Compound; Symmetry; System; Method; Remark; Calculated bandgap [eV]; lab value
HfTa₂W₃; #35; -; HISS+SOC; -; 0.00; -
CsRbH₂S₂; #6; -; TASK; -; 5.53; -
BaZnSiGe2; I4mm; -; LAK; -; 0.00; -
Rh₂ZnIn; #123; +2% biaxial strain in the (110) plane, other dimensions held; HISS; -; 0.00; -
GaAl2As3; P31m; on the lattice of GaAl2P3; PBEsol+D3; -; 1.27; -
Ag₂O; #62; -; HSE; -; 0.00; Ag2O (Pn-3m): band gap 1.2 eV (approximate value)
Ba2AlNbO6; Fm-3m; -; HISS+SOC; -; 5.18; -
CrMn₂Ni; #225; +1.2% biaxial strain in the (001) plane; PBEsol+DMFT; -; 0.00; -
NaLiCdO2; P3m1; -3% biaxial strain in the (11-20) plane; r²SCANh; -; 2.30; -
Y2ZrNiCu2Al3; Amm2; -; HSE; doubtful: it relaxed to a cell whose proportions differ from the given one's by over 8%; 0.00; -
Ti2HfCN2; Imm2; on the lattice of Ti2NbCN2; HSE; -; 0.00; -
Cd₂InN; #166; -; GGA-PBEsol; -; 0.00; -
ScTlTe₂; #166; -; BEEF-vdW; -; 0.31; -
Y₃Sc₃CuSi₂; #189; -; HSE12; -; 0.00; -
Ca₃HgF₈; #221; -; TPSSh; -; 4.60; -
Ba₂NF; #166; -; GW (G0W0 from PBE); -; 1.88; -